Calculated properties

r²SCAN gives Li3CeP2 [#164] a net moment of 0.17 μB/atom. r²SCAN gives Rb2MgPu3O12 [#166] a net moment of 0.00 μB/atom.